Calculated properties

Calculations on a surface Zr atom (bonded to 6 O, and to O of the adsorbate; 1.1 Å below the adsorbate-free surface's top heavy atom) beside the adsorbed product of the step O-H* + MoO2Cl2 → O-MoO2Cl* + HCl on monoclinic ZrO₂(001) hydroxylated to 7.5 bridged OH groups/nm² (coverage 0.93 per nm²) with PBEsol ΔSCF on r2SCAN+rVV10 geometries (remark: its lab check passed, but had no case like this; the product may have lower forms; less sure for a transition metal in a compound) yield a Zr 3d5/2 core-level shift with respect to the substrate line of -0.11 eV.